Calculated properties

VAg8 [I4/mmm, no. 139], lattice parameters set to VPt8 values / rSCAN / electronic DOS in a window of about ±0.2 eV centered on the Fermi energy 0.507 states/eV per atom / spin polarization near the Fermi level 37.82 % / maximum atom-resolved spin moment 2.673 μ_B
CSe [Pnma, no. 62] / rev-vdW-DF2 / average electron effective mass 1.17 m0
Zr2S [P63/mmc, no. 194], under an applied pressure of 10 GPa / DFT-r2SCAN / cell parameter a 3.354 angstrom / unit-cell edge length c 11.73 angstrom / density 6.235 g/cc / average nearest-neighbor distance ⟨d_NN⟩ 2.599 angstrom / shortest center-to-vertex distance in the S coordination polyhedron 2.599 angstrom / longest S–X distance (X = first-shell neighbor) 2.599 angstrom
Zr4In2AlGa [Cmmm, no. 65], -2% biaxial strain parallel to (001) / optB88-vdW (remark: doubtful: the average over energy may be far from the value at the Fermi level itself, and can even change the other way) / electronic DOS in a window of about ±0.4 eV centered on the Fermi energy 0.677 states/eV per atom